Calculated properties

Crystal	Theory	Remark	log10 of the forward rate constant in s⁻¹ at 200 °C	log10 of the forward rate constant in s⁻¹ at 300 °C	log10 of the forward rate constant in s⁻¹ at 400 °C	log10 of the backward rate constant in site⁻¹ s⁻¹ at 300 °C and unit coverages	log10 of the reaction probability per gas-surface collision at 300 °C
reaction Ru(EtCp)2* → Ru(cyclo[C(CH2CH3)CCHCHCH])(EtCp)* + H* on Ru(10-15)	harmonic transition-state theory on rev-vdW-DF2	this method missed its lab check on barriers; the barrier may be too low, as DFT didn't follow the whole path	6.9	7.9	8.6	-12.4	0.0